orthorhombic RaMg2S3 (Immm) by r²SCAN shifted to the HSE06 gap -> a-axis refractive index at 589 nm 2.21, index of refraction along b at a wavelength of 589 nm 2.24, refractive index along the c axis at 589 nm 2.22
orthorhombic Cs3PaSe4 (Cmmm) by r²SCAN+rVV10 shifted to the HSE06 gap -> a-axis refractive index at 589 nm 2.18, index of refraction along b at a wavelength of 589 nm 2.45, refractive index along the c axis at 589 nm 2.42
orthorhombic Tl3Al2(PO4)3 (Pnma) by r²SCAN shifted to the HSE06 gap -> a-axis refractive index at 589 nm 1.89, index of refraction along b at a wavelength of 589 nm 1.83, refractive index along the c axis at 589 nm 1.87
monoclinic KCu3Se2 (C2/m) by r²SCAN shifted to the HSE06 gap -> refractive index n for 589 nm light polarised at 38° to the c axis 3.09, n(589 nm) at 16° from the a axis 3.20, index of refraction along b at a wavelength of 589 nm 3.32